DFT results

compound, symmetry, case, method, "bandgap of the input band structure (HSE06 with spin-orbit coupling, negative if the bands overlap) [eV]"
Ag3AsSe4, "I-42m, no. 121", "temperature: 300, bands: hse06, doping: 20", r²SCAN's bands fitted to HSE06's (with spin-orbit coupling), 0.56